Simulation summary

At the PBEsol level, InGa4AlAs6 in P3m1 shows a volume per atom of 23.6 Å³/atom.
At the HSE06 level, Cd8S6SeTe in R3m shows a volume per atom of 27.0 Å³/atom.